Computed values

C₄H₁₂P₁₀S₈ (P1̄, triclinic), under 2 GPa pressure
functional: HSEsol
calculated smallest direct gap: 0.997 eV

Cs₂SeS₂ (Cmc2₁, orthorhombic), under uniaxial strain of -1% in the [001] direction
functional: HSE06
calculated smallest direct gap: 2.240 eV
hole mass (harmonic mean over directions): 3.745 m_e

Sr2BiI (R-3m)
functional: HSE06
calculated smallest direct gap: 1.587 eV
hole mass (harmonic mean over directions): 0.413 m_e
shear modulus (Hill average): 12.41 GPa
Young's modulus (Hill average): 31.20 GPa
elastic constant C11: 43.46 GPa
elastic constant C12: 14.56 GPa

C₅H₅NSe₃ (P1̄, triclinic), lattice fixed to that of C₅H₅NTe₃
functional: LDA
calculated smallest direct gap: 0.958 eV

neon (Im3̄m, cubic)
functional: RS-DDH+SOC
calculated smallest direct gap: 21.14 eV
measured: Ne (solid, Fm-3m): band gap = 21.4 eV (between occupied and unoccupied single-particle bands)

Sr₄Hf₄O₁₁ (Amm2, orthorhombic)
functional: r2SCAN
calculated smallest direct gap: 1.191 eV

orpiment (arsenic(III) sulfide) (P2₁/c, monoclinic), under uniaxial strain of -2.4% in the [001] direction
functional: evGW0@r2SCAN
calculated smallest direct gap: 3.211 eV
measured: unstrained As2S3 (phase not stated): smallest direct gap = 2.9 eV (single crystal, optical absorption and reflectivity)

GeBiSbTe₄, free-standing 2D crystal, biaxial strain ε∥ = +2.4%
functional: r2SCAN
calculated smallest direct gap: 0.501 eV

PTO (Amm2, orthorhombic)
functional: MS2
calculated smallest direct gap: 2.153 eV

ordered InSe₁.₂₅S₀.₇₅ (Cm, monoclinic), Cm ordered phase, 40% dissimilar pairs
functional: DD-RSH-CAM
calculated smallest direct gap: 1.212 eV

Mg₂Pb₃Se₃S₂ (Imm2, orthorhombic), under uniaxial strain of +1.5% in the [100] direction
functional: OFR2
calculated smallest direct gap: 1.129 eV

ZnGaNO (Pca2₁, orthorhombic), +3% axial strain along [100] at fixed cross-section
functional: WC
calculated smallest direct gap: 1.181 eV